Tl(0001) on Mg-ended MgB2(0001) (aluminium diboride structure) | r2SCAN+rVV10 | W_sep: 1.23 J/m^2 | W_adh (upper limit 2 × metal surface energy): 0.94 J/m^2 | contact angle θ: 0 deg | interfacial separation: 2.68 Å
K (110)/WSi2 (110) stack | r2SCAN+rVV10 | W_sep: 0.89 J/m^2 | W_adh (upper limit 2 × metal surface energy): 0.26 J/m^2 | contact angle θ: 0 deg | interfacial separation: 2.87 Å
R-3m GeSb2Te4 (0001) covered by R-3 SbI3 (0001) | r2SCAN+rVV10 | W_sep: 0.26 J/m^2 | minimum distance across the interface d_min: 4.08 Å | interfacial dipole: -0.04 eV
F-43m AlP (110) covered by F-43m SiC (110) | r2SCAN+rVV10 | W_sep: 2.46 J/m^2 | minimum distance across the interface d_min: 1.91 Å | interfacial dipole: 0.31 eV
P-31m CaSb2O6 (10-11) covered by P-6m2 WC (11-20) | r2SCAN+rVV10 (remark: this method failed a lab check: work of separation) | W_sep: 2.53 J/m^2
Cu (111)/Sc-terminated ScB2 (0001) stack | r2SCAN+rVV10 | W_sep: 3.48 J/m^2 | W_adh (upper limit 2 × metal surface energy): 3.48 J/m^2 | contact angle θ: 29 deg | interfacial separation: 2.37 Å
Ag (001)/Al-terminated Ta2AlC (0001) stack | r2SCAN+rVV10 | W_sep: 2.59 J/m^2 | W_adh (upper limit 2 × metal surface energy): 2.59 J/m^2 | contact angle θ: 0 deg | interfacial separation: 2.06 Å
Fm-3m CrN(100) on I4/mmm SnF4(001) | r2SCAN+rVV10 | W_sep: 0.98 J/m^2 | minimum distance across the interface d_min: 2.04 Å | interfacial dipole: -3.02 eV
Fd-3m La2Zr2O7 (110) covered by Fd-3m LaRh2 (110) | r2SCAN+rVV10 (remark: this method failed a lab check: work of separation) | W_sep: 1.31 J/m^2
I-42m Zr3GeO8 (101) covered by R-3m PtCoO2 (11-20) | r2SCAN+rVV10 (remark: this method failed a lab check: work of separation) | W_sep: 2.40 J/m^2
Pm-3m TmIn3 (100) covered by Pm-3m TiTc (110) | r2SCAN+rVV10 | W_sep: 3.11 J/m^2 | minimum distance across the interface d_min: 2.59 Å | contact potential difference: 0.98 eV
Pm-3m K3AuO (110) covered by I-4 Ni3P (110) | r2SCAN+rVV10 (remark: this method failed a lab check: work of separation) | W_sep: 0.57 J/m^2